Calculations on VFe10Pd12C6 (F-43m) with DFT-PBE yield a max. atomic spin moment ms of 3.210 Bohr magnetons.